Calculated properties

[DFT (PBEsol)] WSi5C5N [P1], distant dopant pair (remark: doubtful: the cell, or its vacuum, may be too small for this result): pair interaction energy (negative = attractive) = -0.094 eV